Within PET-OMat-S (machine-learned potential), tetragonal AlB<sub>4</sub>P<sub>4</sub>Sb [I-4] is found to have a bulk modulus of 122 GPa.

Within DFT-PBEsol, cubic MgSiF<sub>6</sub> [Fm-3m] is found to have a bulk modulus of 88 GPa.

rhombohedral Sn<sub>2</sub>Pb<sub>3</sub>Se<sub>2</sub>Te<sub>3</sub> [R3m] was studied in MACE-MPA-0 (machine-learned potential), where its bulk modulus equals 36 GPa.

Within DFT-PBEsol, tetragonal CuZr<sub>4</sub>Mg [P4/mmm] is found to have a bulk modulus of 83 GPa.

tetragonal NbTi<sub>3</sub>Zr<sub>4</sub>Ge<sub>4</sub> [I-42m] was studied in DFT-PBEsol, where its bulk modulus equals 143 GPa.

Within PET-OMAD-S+D3(BJ) (machine-learned potential), trigonal InGeAsS [P3m1] is found to have a bulk modulus of 38 GPa.

orthorhombic Al<sub>2</sub>InAs<sub>3</sub> [Pmn2<sub>1</sub>] was studied in PET-OMAD-S (machine-learned potential), where its bulk modulus equals 62 GPa.

tetragonal Sc<sub>2</sub>CdO<sub>4</sub> [P-42m] was studied in DFT-PBEsol, where its bulk modulus equals 76 GPa.